DFT results

Q: What does PBEsol give for ordered Zr₀.₅Ti₀.₅O₂ (space group I4₁/amd)?
A: The atomic volume is 12.2 A^3/atom.